Computed values

Within DFT (r2SCAN), rhombohedral Mg3In2 (space group R-3m) is found to have a real part of the relative permittivity at 633 nm of -29 and an imaginary part of the relative permittivity at 633 nm of 18. tetragonal Sr2OSe (space group P4/nmm) was studied in r²SCAN+rVV10, where its electron effective mass m* equals 0.44 m_0. orthorhombic SrMgAgAl2 (space group Imm2) was studied in DFT (r2SCAN), where its plasma energy equals 5.09 eV, its root mean square (RMS) electron velocity on the Fermi surface equals 7.24 ×10⁵ m/s, its bulk resistivity × electron mean free path equals 14.5 ×10⁻¹⁶ Ω m², its min. plasma freq. equals 4.61 eV, its ωp,max equals 5.62 eV and its ρ0λ along the best axis equals 13.6 ×10⁻¹⁶ Ω m². Within DFT (r2SCAN), monoclinic Mg3In4Ga2 (space group C2/c) is found to have a Ga–Ga nearest-neighbor distance of 2.57 Å, a Mg–Ga nearest-neighbor distance of 2.84 Å and an In–Ga nearest-neighbor distance of 2.94 Å. monoclinic CsNa2HgF6 (space group C2/m) was studied in r²SCAN shifted to the HSE06 gap, where its RI (long-wavelength limit) equals 1.67, its clamped-ion dielectric permittivity ε(∞) equals 2.78, its n(589 nm) equals 1.81, its optical anisotropy Δn in the long-wavelength limit equals 0.268, its birefringence value (Δn) at λ = 589 nm equals 0.423 and its threshold energy for direct absorption of 1 per micrometer equals 1.75 eV. Within DFT (r2SCAN), tetragonal TiNi12Al3 (space group P4/mmm) is found to have a resistivity–mean free path product along the worst axis of 27.9 ×10⁻¹⁶ Ω m² and a current spin polarization of 8 %. monoclinic Sr4Pd2Ag5 (space group P2/m) was studied in DFT (r2SCAN), where its average Sr Bader charge equals 1.36 e, its average Pd Bader charge equals -1.03 e and its average Ag Bader charge equals -0.67 e. Within r²SCAN+U, monoclinic MnVP2O7 (space group C2) is found to have an elastic stiffness constant C46 of 17.5 GPa. trigonal Sc2Rh3Sn (space group P-3m1) was studied in DFT (r2SCAN), where its per-atom electron population of the occupied Sn(5p) states equals 2.9 and its band center ε_5p − EF of occupied Sn states equals -4.06 eV. Within DFT (r2SCAN), monoclinic La6FeAu2 (space group P21/c) is found to have a per-atom electron population of the occupied Au(5d) states of 9.5 and a band center ε_5d − EF of occupied Au states of -4.99 eV. Within DFT (r2SCAN), LiSrPO4 (space group P61) is found to have an EFG Vzz (Li) of -0.116 ×10²¹ V/m², an asymmetry parameter η of the Li EFG tensor of 0.53, an absolute value of the nuclear quadrupole coupling constant of lithium of 0.113 MHz, a frequency of the uppermost Li NQR line of 0.059 MHz, an EFG Vzz (Sr) of -5.44 ×10²¹ V/m² and an asymmetry parameter η of the Sr EFG tensor of 0.94. tetragonal La2Rh3PdGa4 (space group P-4m2) was studied in DFT (r2SCAN), where its mean atomic volume equals 19 A^3/atom. cubic Ba2ZrTcO6 (space group Fm-3m) was studied in DFT (r2SCAN), where its E_f equals -3.0 eV/atom. tetragonal C8H16O4 (space group I4) was studied in hybrid DFT (HSE06), where its calculated band gap equals 8.1 eV. monoclinic PtCu3Au4 (space group C2/m) was studied in DFT (r2SCAN), where its average Pt Bader charge equals -0.30 e, its average Cu Bader charge equals 0.33 e and its average Au Bader charge equals -0.18 e. Within DFT (r2SCAN), tetragonal SrRhGa5 (space group P4/mmm) is found to have a bulk elastic modulus of 69 GPa. Within DFT (r2SCAN), monoclinic NaLi2Nb3N6 (space group C2/m) is found to have a mh* at 18° from [10−1] of 3.8 m_0 and an effective hole mass at right angles to that direction of 0.33 m_0. In experiments on PbZrO3 (Pbam), the refractive index is 2.16 (at 589 nm, least principal value) and the electronic permittivity is 4.8. Within r²SCAN shifted to the HSE06 gap, orthorhombic lead zirconate (PbZrO3) (space group Imma) is found to have a RI (long-wavelength limit) of 2.37, a clamped-ion dielectric permittivity ε(∞) of 5.61, a n(589 nm) of 2.46, an optical anisotropy Δn in the long-wavelength limit of 0.027, a birefringence value (Δn) at λ = 589 nm of 0.037 and an Abbe number (νd) of 20. Within DFT (r2SCAN), Sc3Ag4Ge2 (space group P-62m) is found to have a mean interband ε″ (800–2500 nm) of 19. Within r²SCAN+rVV10, K2NaScBi2 (space group Ibam) is found to have an EFG Vzz (K) of -0.41 ×10²¹ V/m², an asymmetry parameter η of the K EFG tensor of 0.84, an absolute value of the nuclear quadrupole coupling constant of potassium of 0.596 MHz, a frequency of the uppermost K NQR line of 0.331 MHz, an EFG Vzz (Na) of -0.74 ×10²¹ V/m² and an asymmetry parameter η of the Na EFG tensor of 0.67. trigonal CsCdInCl6 (space group P312) was studied in r²SCAN+rVV10, where its In–Cl nearest-neighbor distance equals 2.53 Å, its Cd–Cl nearest-neighbor distance equals 2.63 Å and its Cs–Cl nearest-neighbor distance equals 3.43 Å. Within r²SCAN+U, K4CuNi3F12 (space group Im-3m) is found to have an E_f of -2.6 eV/atom. tetragonal CrPd5As (space group P4/mmm) was studied in DFT (r2SCAN), where its absolute value of the nuclear quadrupole coupling constant of arsenic equals 13.2 MHz and its frequency of the uppermost As NQR line equals 6.60 MHz. monoclinic Y2GeCl8 (space group C2/m) was studied in r²SCAN+rVV10, where its EFG Vzz (Y) equals -4.67 ×10²¹ V/m², its asymmetry parameter η of the Y EFG tensor equals 0.43, its EFG Vzz (Ge) equals 3.92 ×10²¹ V/m², its asymmetry parameter η of the Ge EFG tensor equals 0.22, its absolute value of the nuclear quadrupole coupling constant of germanium equals 18.6 MHz and its frequency of the uppermost Ge NQR line equals 3.09 MHz.